Simulation summary

Q: What does r²SCAN give for chalcopyrite CdGeP₂ (I4̄2d) (-1.5% uniaxial strain along [001], other dimensions held) (remark: without LO-TO splitting)?
A: The ω_max(Γ) is 392 cm-1.

Task: estimate the BLYP result for Y₃Au₂Ge (P4/mmm).
Answer: formation enthalpy -0.85 eV atom⁻¹

Task: estimate the AM05 result for MnRe₂FeB₄ (Pm) (remark: doubtful: it includes the strain energy of another functional's geometry).
Answer: formation enthalpy -0.35 eV atom⁻¹

Task: estimate the PET-OMAD-S (machine-learned potential) result for AuBS₂ (P2₁) (remark: without LO-TO splitting).
Answer: ω_max(Γ) 782 cm-1

Task: estimate the LDA result for TiMnRhPb (F4̄3m).
Answer: K0 202 GPa

Task: estimate the PBEsol result for RbKSb₂S₄ (C2) (remark: without LO-TO splitting).
Answer: ω_max(Γ) 327 cm-1

Q: What does r²SCAN give for Zr₃NbN₄ (I4/mmm)?
A: The density is 7.488 g cm⁻³, the avg. NN distance rNN is 2.265 Å, the unit cell dimension a is 4.544 Å, the c lattice constant is 9.076 Å and the average Zr-site bond length (6 nearest neighbors) is 2.270 Å.

Q: What does r2SCAN+D3(BJ)-ATM give for BaMgAu₂V₂O₈ (P3̄)?
A: The conduction-band effective mass is 0.84 mₑ.